Compound & Space group & System & Theory & Remark & Result \\
\hline
NBN on Ru(0001) & - & - & RPBE//rev-vdW-DF2 & the same calculation in rev-vdW-DF2 missed its lab check & E_f [NH3(g)/BH3(g)/H2(g) reference] -0.05 eV \\
low-density a-InGaZnO4 model with ρ = 5.24 g·cm⁻³ & - & Zn atom (neighbours O at 1.89, 1.90 and 1.99 Å; nearest metal In at 3.30 Å; 2.07 Å from the defect) at an O vacancy (charge +2; the missing O was bonded to 1 Ga and 2 Zn; nearest metals Zn at 2.1 Å, Zn at 3.1 Å, Zn at 3.3 Å, Zn at 3.4 Å and In at 3.4 Å) & r2SCAN & such values missed their lab check; a learned potential made the glass; includes a lasting rearrangement of the glass & C_Q (e²qQ/h) of ⁶⁷Zn 47.2 MHz; η (EFG) 0.59 \\
β-N4Si3 & - & carbon in an interstitial position, charge +2, atom: Si with 4 N at 1.70 to 1.96 Å and 1 C at 2.04 Å, 2.0 Å from the defect & r2SCAN & - & net Bader charge on Si in the ground state 3.07 e; shift in the QTAIM atomic charge of Si from its value in the defect-free crystal -0.01 e \\
GeAsSe & Pnna & H on Se's site & r2SCAN+rVV10 with HSE06 band edges & such peaks were too low in GaN; this method missed its lab check on levels & PL band maximum ħω_max for radiative capture of a VBM hole in charge state -1 1.01 eV \\
MoOI2* dissociation to MoI2* + O* at the (111) surface of molybdenum & - & - & RPBE//rev-vdW-DF2 & a bond is so stretched that an adsorbate may be little more than its pieces & reaction barrier measured from the adsorbed reactant 0.63 eV \\
α-quartz O2Si & P3_221 & zinc atom occupying a silicon lattice site, chemical potentials referenced to the elemental phases & r2SCAN with HSE06 band edges + a polaron self-interaction correction & not converged with the cell's size; not checked against measurements & formation energy with the Fermi level at midgap 7.29 eV; most stable charge state with the Fermi level at midgap -1 e \\
Rh(110) with H at the transition state for inward diffusion & - & between the most stable adsorbed and absorbed (≤ 2.15 Å deep) states of H, at 1.6 atoms/nm² & rev-vdW-DF2 & - & smaller of the two hydrogen normal-mode frequencies transverse to the reaction path with the host immobilized 1271 cm-1; ν⊥(H) (higher of two modes perpendicular to the path, fixed host) 1473 cm-1 \\
rock-salt MgO & - & - & r2SCAN & - & d(O–Mg) for the 6 closest Mg atoms 2.10 Å; harmonic oxygen–magnesium stretch constant for the 6 closest magnesium atoms 1.4 eV/Å² \\
Cu_2 on a bare (110)-oriented rutile TiO2 substrate & - & most stable cluster geometry obtained, surface reaction not included & HSE06+D3(BJ)//r2SCAN+rVV10 & the same calculation in r2SCAN+rVV10 missed its lab check; the program warned about an electronic state; depends on the slab's thickness & energy gain per atom on clustering of isolated adatoms (positive if clustering is favorable) 0.70 eV; E_detach (one atom to an isolated adatom) 1.41 eV \\
the reaction cyclo[CH2CH2CH2CH2CH2CH2CH2CH]* → cyclo[CH2CH2CH2CH2CH2CH2CHCH]* + H* on Ir(111) & - & - & harmonic transition-state theory on optB88-vdW//rev-vdW-DF2 & the same calculation in rev-vdW-DF2 missed its lab check on barriers & log10 k_fwd (s⁻¹) at 200 °C 8.8; log10 k_fwd (s⁻¹) at 300 °C 9.6; log10 k_fwd (s⁻¹) at 400 °C 10.2; 300 °C reverse rate constant per site at unit coverages, log10(k/s⁻¹) 5.5 \\
a 4-atom Cu cluster on Si(100)-(2×1), with one H on each dimer atom & - & lowest flat-lying form & r2SCAN+rVV10 & the flat form isn't level & minimum Cu–Cu distance within the cluster 2.28 Å; nearest-neighbour distance to surface H 1.67 Å; overall charge state of the cluster from Bader charge analysis -0.13 e; Hirshfeld-partitioned net spin moment on the supported cluster 0.0 μB; E_adh (vs. isolated cluster at its as-adsorbed geometry, positive if bound) 5.01 eV \\
Cd-doped InAs (F-43m, 2.8×10²⁰ cm⁻³, 1.56% of In sites substituted) & - & neutral dopants in a periodic supercell, lattice constants fixed at the undoped r2SCAN+rVV10 values, without SOC & r2SCAN & not checked against measurements & E_VBM − EF 0.113 eV; distance of the Fermi level below the bottom of the conduction band 0.232 eV \\
HF attack on a GeF3-OSiH3 cluster representing oxidized SiGe with Ge–O bond rupture in aqueous medium & - & explicit solvation by 3 further H2O, 1 mol dm⁻³ etchant, by an associative mechanism & ωB97M-V/C-PCM//B3LYP-D4 & this method missed its lab check & relative Gibbs energy of the pre-reactive complex (25 °C, separated reactants as zero) 43.1 kJ/mol; free energy of intermediate 1 (adduct) at 25 °C with respect to the separated reactants -7.1 kJ/mol; Gibbs free energy ΔG at 25 °C of the second transition state, in which the Ge–F bond forms and hydrogen is transferred, referenced to infinitely separated reactants 0.4 kJ/mol; relative Gibbs energy of the adduct INT2 (25 °C, separated reactants as zero) -28.8 kJ/mol; Gibbs energy of the third reaction intermediate (adduct) minus the summed Gibbs energies of the individual reactants at 25 °C -47.4 kJ/mol; Gibbs free energy of the fourth intermediate (adduct) relative to the separated reactants at 25 °C -11.3 kJ/mol \\
CH3Cl on Cu(111) & - & - & r2SCAN+rVV10//rev-vdW-DF2 & the same calculation in rev-vdW-DF2 missed its lab check & surface binding energy of the adsorbate, Eb (negative if bound) -0.46 eV; E_f [CH4(g)/HCl(g)/H2(g) reference] 0.49 eV \\
gas-phase dissociative electron attachment e⁻ + Ir(NMe2) → Ir + NMe2⁻ & - & - & CCSD(T)//ωB97X-D3(BJ) & not checked against measurements & 0 K thermochemical threshold energy 2.38 eV \\
dissociative electron capture by gaseous SnF(OH)2 to give Sn(OH)2⁻ and atomic fluorine & - & - & CCSD(T)//ωB97X-D3(BJ) & not checked against measurements & 0 K thermochemical threshold energy 2.33 eV \\
gaseous BMe2(OAc)⁻ & - & doublet, anion of: (acetato)dimethylborane & ωB97X-D3(BJ) & the ion is at best metastable & B–C interatomic distance (central atom to ligand) 1.623 Å; B–O interatomic distance (central atom to ligand) 1.546 Å; bond angle ∠(C–B–C) 115 °; C–B–O angle 113 °; bond angle ∠(O–B–O) 87 ° \\
the gas-phase dissociative ionization e⁻ + GeHFCl2 → GeFCl2 + H⁺ + 2 e⁻ & - & - & r2SCAN-D4//ωB97X-D3(BJ) & not checked against measurements & 0 K thermochemical threshold energy 16.85 eV \\
Si2W & I4/mmm & migration of the aluminum interstitial & RPBE on r2SCAN geometries & not checked against measurements; may not be converged with the cell's size & highest saddle-point energy along the Al diffusion path relative to bulk Al 6.57 eV \\
AlN & P6_3mc & wurtzite, uniaxial compression along [10-10], all other stress components relaxed & r2SCAN & - & [-12-10] lateral strain at a longitudinal compressive strain of 12% 6.2 %; [-12-10] lateral strain at a longitudinal compressive strain of 14% 8.2 %; [-12-10] lateral strain at a longitudinal compressive strain of 15% 9.2 %; [-12-10] lateral strain at a longitudinal compressive strain of 16% 10.5 % \\
MoCp2(NH) adsorbed on Mo/N-terminated β-Mo2N(001) & - & - & RPBE//rev-vdW-DF2 & the same calculation in rev-vdW-DF2 missed its lab check; the program warned about an electronic state; some starts fell apart, so it may be short-lived & formation energy (reference phases: Mo(s), CH4(g), NH3(g), H2(g)) 12.51 eV \\
a bilayer of α-In2Se3 (fourfold side down) on α-In2Se3 (fourfold side up) in AcBbA BcCaB stacking & - & under a vertical pressure of 8 GPa, sites lettered from the bottom, anions in capitals & LDA & not checked against measurements; a layer's own planes slip at some shifts, so it may keep its form only by symmetry; the stacking is a saddle in r2SCAN+rVV10 once the layers' own planes may shear & perpendicular distance between facing atomic planes of neighbouring layers 2.304 Å; electrostatic potential offset between vacuum plateaus (top minus bottom) -21.9 mV; interlayer shear frequency ωS in the rigid-layer model 29.5 cm-1; ω_LBM (rigid layers) 49.0 cm-1; V_top − V_bottom (mean electrostatic potential at each layer's atoms) -13.6 mV \\
HfO2 (polar orthorhombic Pca2₁) doped with Ca on 3.12% of the cation sublattice and charge-balanced by vacancies on 1.56% of O sites & - & εxx = εyy = 0% referred to the polar phase's (111) plane, this phase's own lowest-energy orientation, one SQS realization, Hf31CaO63 & r2SCAN & not checked against measurements & energy difference from the polar Pca2_1 film, E − E_film(Pca2_1) 0.0 meV per formula unit \\
amorphous In-Ga-Zn oxide (In:Ga:Zn = 2:1:1) & - & Ga atom (bonded to 4 O; 3.29 Å from the defect) at an O vacancy (charge +2; the missing O was bonded to 2 In and 2 Zn; nearest metals Zn at 1.8 Å, Zn at 2.1 Å, In at 2.3 Å, In at 2.7 Å and Ga at 3.3 Å) & LAK on r2SCAN geometries & such values missed their lab check; a learned potential made the glass; includes a lasting rearrangement of the glass & nuclear quadrupole coupling constant C_Q of ⁷¹Ga -14.8 MHz \\
TiN(100) (clean surface) & - & reaction hexyne → C6H9* + H* (by C-H scission, on the surface's metal atoms; hexyne = 3-hexyne), 1.16 nm² supercell & RPBE//r2SCAN+rVV10 & not checked against measurements & ΔE, separated reactants → adsorbed products, annealed surface 0.80 eV \\
monoclinic (P21/c) Hf0.5Zr0.5O2 with Y on 3.12% of the cation sites, Ga on 3.12% of the cation sites and compensating vacancies on 1.56% of the O sites & - & stress-free, one quasi-random Hf15Zr15YGaO63 cell & r2SCAN+rVV10 & - & mass per unit volume 7.790 g cm⁻³; effective frequency of the polar lattice vibrations 341 cm-1 \\
monoclinic HfO2 & - & vacancy on the oxygen sublattice adjacent to an indium atom occupying a hafnium lattice site, O site with 3 Hf ligands, mean bond length 2.08 Å, net spin moment 0 μB when the charge is +1 and 1 μB when it is 0 & DD-r2SCAN & one charge is never the lowest (negative U); such values missed their lab check & Franck–Condon relaxation energy in charge state +1 after a vertical transition from charge state 0 1.46 eV; SHR in charge state +1, from the geometry of charge state 0 54; accepting-mode phonon energy ħΩ for charge state +1, along the +1/0 configuration coordinate 23 meV; Franck–Condon relaxation energy in charge state 0 after a vertical transition from charge state +1 1.42 eV; SHR in charge state 0, from the geometry of charge state +1 53; accepting-mode phonon energy ħΩ for charge state 0, along the +1/0 configuration coordinate 23 meV \\
bilayer of α-In2Se3-type Ga2S3 (fourfold side down) in AbBcA BcCaB stacking & - & anion positions in capital letters, lowest atomic plane first & rev-vdW-DF2 with spin-orbit coupling & not checked against measurements & VBM energy at 0.31 of the Γ→M path referenced to the vacuum level above -6.957 eV; layer-projected weight of the valence band maximum (VBM) on layer 1 from the bottom 0.00 %; layer-projected weight of the valence band maximum (VBM) on layer 2 from the bottom 100 %; conduction band minimum at Γ relative to the top vacuum level -6.613 eV; contribution of layer 1 from the bottom to the conduction band minimum 96 %; contribution of layer 2 from the bottom to the conduction band minimum 4 % \\
reaction 3 MoH2Cp2(g) + 1/2 Si2H6(g) → Mo3Si(s) + 6 CpH(g) + 3/2 H2(g) & - & - & RPBE//rev-vdW-DF2 & this method missed its lab check, putting depositions too far uphill & electronic energy change of the reaction, ΔE -1.66 eV; ΔG_rxn (200 °C, each gas at 1 bar) -4.53 eV; ΔG_rxn (300 °C, each gas at 1 bar) -5.16 eV; ΔG_rxn (400 °C, each gas at 1 bar) -5.77 eV \\
HF/HCl-induced Si–O scission in SiF3-OSi(OH)3 (a cluster mimicking SiO2) in aqueous medium & - & microsolvated by 3 additional H2O, c(preassociated etchant) = 1 mol/L, associative path & ωB97M-V/C-PCM//B3LYP-D4 & this method missed its lab check; the change with temperature is unreliable & log10 of the Eyring rate constant per bond (s⁻¹) at 80 °C and 1 M preassociated etchant 5.0 \\
Si0.5Ge0.5(001)/SiO2 interface with Si0.5Ge0.5 pseudomorphically strained to Si & - & Si dangling bond (backed by two Si and one Ge, a model of the Pb1 centre) near the interface, 1.0 Å into the Si0.5Ge0.5 from interface 1, total charge 0, reaction: Si• + H2 → Si-H + H & r2SCAN+rVV10 & one path at one site in one model; the same calculation in HSE06 missed its lab check & formation energy of the initial state from the neutral dangling bond and gas-phase H2 0.02 eV; energy of the transition state with respect to the neutral dangling bond plus free H2 1.24 eV; energy change from the isolated neutral dangling bond and gaseous H2 to the final state 1.16 eV; reaction energy at infinite separation of reactants and products 1.32 eV \\
rutile TiO2 with 2 Ti replaced by Al and 1 oxygen vacancy in a supercell of 16 formula units & - & lowest arrangement found, (110) film strained 50% of the way to the lattice of SnO2, space group Cm & r2SCAN+rVV10 & not checked against measurements; the rutile cell can't hold a distortion that may lower it; for one orientation of the dopants & effective CN of Ti atoms 5.2; maximum displacement d_max of Ti from its ideal site 0.40 Å; maximum displacement d_max of O from its ideal site 0.19 Å \\